Computed values

Calculations on orthorhombic Zr$_{2}$VRu$_{3}$Si$_{3}$ (space group #38) with PBE yield a formation energy from the elements of -0.8 eV per atom. Calculations on orthorhombic Ga$_{3}$As$_{2}$Sb (space group #44) (-3% biaxial strain in the (100) plane, other dimensions held) with HSE06@PBE yield a calculated E$_{g}$ of 1.2 eV. Calculations on wurtzite Si$_{0.5}$Ge$_{0.5}$ with r2SCAN (remark: doubtful: it includes the strain energy of another functional's geometry) yield a formation energy from the elements of 0.0 eV per atom. With PBE, we obtain for monoclinic HgZnGaP$_{2}$ (space group #10) an electronic DOS in a window of about ±0.2 eV centered on the Fermi energy of 0.338 states/eV per atom. Calculations on trigonal KEuPt$_{2}$As$_{2}$ (space group #164) with PBEsol yield a net magnetic moment μ of 1.1 μ_B/atom. Calculations on MnRuPtNi9 (space group P4mm) with PBEsol yield a calculated density of 10.87 g/cc, an average distance from each atom to its closest neighbor of 2.481 Å, an a of 3.548 Å, a c of 10.67 Å and a mean distance d$_{avg}$ of the 12 nearest atoms from the Ru site of 2.499 Å. Calculations on orthorhombic W$_{2}$CrO$_{9}$ (space group #65) (on the lattice of W2MoO9) with PBE (remark: doubtful) yield an average distance from each atom to its closest neighbor of 1.895 Å and a mean distance d$_{avg}$ of the 6 nearest atoms from the Cr site of 1.880 Å. With PBEsol, we obtain for SnGe (space group F-43m) a mean atomic volume of 29 Å³ per atom.